Crystal, Symmetry, System, Functional, Remark, m_e* [m₀]
Ba₂TiSnO₆, #123, uniaxial strain ε = +2.4% along [001], PW91, -, 0.28
ordered Hf₀.₂₅Ti₀.₇₅O₂, #12, (100) plane strained biaxially by -2%, GGA-PBE, doubtful, 0.88